DFT results

reaction Ti(N(CH3)2)4* → Ti(N(CH3)2)3* + N(CH3)2* on Si-terminated C54-TiSi2(111) precovered with 17.6 Ti per nm², in-plane cell area 1.82 nm² by rev-vdW-DF2 (remark: the barrier may be too high, as the path starts above the reactants' lowest state; the program warned about an electronic state) => Ti-N distance in the transition state (breaking bond) 2.59 Å, magnitude of the transition state's imaginary frequency (rigid slab) 21 cm-1, net Bader charge on the adsorbate in the transition state -1.38 e, zero-point correction to the forward barrier -0.04 eV
the reaction Ti(CH3CH(CH3)O)2(NH3)* → Ti(CH3CH(CH3)O)2* + NH3* on N/Ti-terminated TiN(100) by rev-vdW-DF2 => Ti-N distance in the transition state (breaking bond) 2.60 Å, magnitude of the transition state's imaginary frequency (rigid slab) 167 cm-1, net Bader charge on the adsorbate in the transition state -0.02 e, zero-point correction to the forward barrier -0.03 eV